Calculations on Cs<sub>2</sub>LiVS<sub>4</sub> [Fddd] (300 K) with r2SCAN+rVV10 yield a phonon frequency below which 50% of the heat is carried of 34 cm^-1 and a phonon frequency below which 90% of the heat is carried of 210 cm^-1. Calculations on MgSi<sub>23</sub> [Pm-3n] (300 K) with r2SCAN meta-GGA yield a phonon frequency below which 50% of the heat is carried of 99 cm^-1 and a phonon frequency below which 90% of the heat is carried of 237 cm^-1. Calculations on Sr<sub>2</sub>GaNbO<sub>6</sub> [C2/m] (300 K) with r2SCAN meta-GGA yield a phonon frequency below which 50% of the heat is carried of 121 cm^-1 and a phonon frequency below which 90% of the heat is carried of 344 cm^-1. With r2SCAN+rVV10, we obtain for CrHf3Se8 [R-3m] (at 300 K) a phonon frequency below which 50% of the heat is carried of 30 cm^-1 and a phonon frequency below which 90% of the heat is carried of 71 cm^-1. Calculations on NaSm<sub>3</sub>GeS<sub>7</sub> [P6<sub>3</sub>] (600 K) with r2SCAN meta-GGA yield a phonon frequency below which 50% of the heat is carried of 38 cm^-1 and a phonon frequency below which 90% of the heat is carried of 90 cm^-1. With r2SCAN+rVV10, we obtain for ScSbS<sub>3</sub> [P2<sub>1</sub>/m] (600 K) a phonon frequency below which 50% of the heat is carried of 40 cm^-1 and a phonon frequency below which 90% of the heat is carried of 130 cm^-1. Calculations on AuInSe2 [I-42m] (at 300 K) with r2SCAN+rVV10 yield a phonon frequency below which 50% of the heat is carried of 24 cm^-1 and a phonon frequency below which 90% of the heat is carried of 55 cm^-1. With r2SCAN meta-GGA, we obtain for AgZnPS4 [I-4] (at 600 K) a phonon frequency below which 50% of the heat is carried of 24 cm^-1 and a phonon frequency below which 90% of the heat is carried of 86 cm^-1.